compound & symmetry & functional & result \\
\hline
Nb$_4$MoRu & P4/mmm, #123 & r²SCAN & interband contribution to ε$_2$ at 3 eV 22; interband contribution to ε$_2$ at 5 eV 17 \\
YScPtAu & P4mm, #99 & r²SCAN & interband contribution to ε$_2$ at 0.5 eV 41; interband contribution to ε$_2$ at 0.75 eV 22; interband contribution to ε$_2$ at 1 eV 12; interband contribution to ε$_2$ at 1.25 eV 8.7; interband contribution to ε$_2$ at 1.5 eV 8.4; interband contribution to ε$_2$ at 2 eV 6.3 \\
Sr$_4$Zn$_6$F$_{19}$ & I23, #197 & r²SCAN & interband contribution to ε$_2$ at 3 eV 0.12; interband contribution to ε$_2$ at 5 eV 0.03 \\
Pd$_5$InBi & P4/mmm, #123 & r²SCAN & interband contribution to ε$_2$ at 0.5 eV 28; interband contribution to ε$_2$ at 0.75 eV 75; interband contribution to ε$_2$ at 1 eV 58; interband contribution to ε$_2$ at 1.25 eV 47; interband contribution to ε$_2$ at 1.5 eV 40; interband contribution to ε$_2$ at 2 eV 21 \\
Zn6Ga12Sn & R-3m & r²SCAN & interband contribution to ε$_2$ at 0.5 eV 298; interband contribution to ε$_2$ at 0.75 eV 147; interband contribution to ε$_2$ at 1 eV 86; interband contribution to ε$_2$ at 1.25 eV 55; interband contribution to ε$_2$ at 1.5 eV 39; interband contribution to ε$_2$ at 2 eV 24 \\
Ir$_2$NbGa & I4/mmm, #139 & r²SCAN & interband contribution to ε$_2$ at 0.5 eV 31; interband contribution to ε$_2$ at 0.75 eV 30; interband contribution to ε$_2$ at 1 eV 26; interband contribution to ε$_2$ at 1.25 eV 25; interband contribution to ε$_2$ at 1.5 eV 26; interband contribution to ε$_2$ at 2 eV 23 \\
Ni$_4$CdP$_3$ & Imm2, #44 & r²SCAN & interband contribution to ε$_2$ at 0.5 eV 36; interband contribution to ε$_2$ at 0.75 eV 55; interband contribution to ε$_2$ at 1 eV 35; interband contribution to ε$_2$ at 1.25 eV 34; interband contribution to ε$_2$ at 1.5 eV 28; interband contribution to ε$_2$ at 2 eV 20 \\
Ta$_2$ZnAl$_3$ & P6$_3$/mmc, #194 & r²SCAN & interband contribution to ε$_2$ at 3 eV 18; interband contribution to ε$_2$ at 5 eV 11 \\
Rb$_2$PtNpO$_6$ & I4/mmm, #139 & r²SCAN & interband contribution to ε$_2$ at 0.5 eV 5.9; interband contribution to ε$_2$ at 0.75 eV 8.7; interband contribution to ε$_2$ at 1 eV 5.9; interband contribution to ε$_2$ at 1.25 eV 1.9; interband contribution to ε$_2$ at 1.5 eV 3.0; interband contribution to ε$_2$ at 2 eV 6.8 \\
TiAgAl2 & P4/mmm & r²SCAN & interband contribution to ε$_2$ at 0.5 eV 28; interband contribution to ε$_2$ at 0.75 eV 23; interband contribution to ε$_2$ at 1 eV 24; interband contribution to ε$_2$ at 1.25 eV 19; interband contribution to ε$_2$ at 1.5 eV 17; interband contribution to ε$_2$ at 2 eV 16 \\
LaYPd$_4$Sn$_2$ & R$\bar{3}$m, #166 & r²SCAN & interband contribution to ε$_2$ at 3 eV 7.8; interband contribution to ε$_2$ at 5 eV 8.2 \\
NbAlB$_4$ & Immm, #71 & r²SCAN & interband contribution to ε$_2$ at 3 eV 12; interband contribution to ε$_2$ at 5 eV 13 \\
ScZr$_2$ & Cmcm, #63 & r²SCAN & interband contribution to ε$_2$ at 3 eV 14; interband contribution to ε$_2$ at 5 eV 7.4 \\
La$_2$Pd$_4$Sn$_3$ & Cmce, #64 & r²SCAN & interband contribution to ε$_2$ at 3 eV 10; interband contribution to ε$_2$ at 5 eV 9.0 \\
Sc3AuC & Imma & r²SCAN & interband contribution to ε$_2$ at 0.5 eV 36; interband contribution to ε$_2$ at 0.75 eV 23; interband contribution to ε$_2$ at 1 eV 20; interband contribution to ε$_2$ at 1.25 eV 11; interband contribution to ε$_2$ at 1.5 eV 12; interband contribution to ε$_2$ at 2 eV 13 \\
HfAu6Zn & C2/m & r²SCAN & interband contribution to ε$_2$ at 0.5 eV 62; interband contribution to ε$_2$ at 0.75 eV 44; interband contribution to ε$_2$ at 1 eV 40; interband contribution to ε$_2$ at 1.25 eV 40; interband contribution to ε$_2$ at 1.5 eV 33; interband contribution to ε$_2$ at 2 eV 23 \\